DFT results

Calculations on a near-interface Ga vacancy, Al2O3 on (110) In0.5Ga0.5As (interface 1 (Al2O3 on the upper (110) face of In0.5Ga0.5As), 1.0 Å into In0.5Ga0.5As, bonded to 3 As + 1 O) with r²SCAN (remark: one site in one model; one charge is only metastable; includes a wider rearrangement of the stack; the carrier is trapped on other atoms nearby; not converged with the cell's size; the same calculation in HSE06 missed its lab check) yield an E(-1/-2) − EV, with EV of In0.5Ga0.5As of 0.86 eV. With HSE, we obtain for lanthanum at the aluminum position next to the oxygen vacancy (LaAl–VO) in corundum (aluminum(III) oxide) (charge +1, spin 1/2, about C1 symmetry, nucleus: Al with 5 O at 1.78 to 2.00 Å, 2.94 Å from the atom with the most spin) a spin-up minus spin-down electron count in the atom's Voronoi cell of 0.158 electrons, a s-orbital spin population in the atom's PAW sphere of 0.009 electrons, an integrated p spin density inside the atomic PAW sphere of 0.021 electrons and a d-projected spin magnetization within the atom's PAW sphere of 0.012 electrons.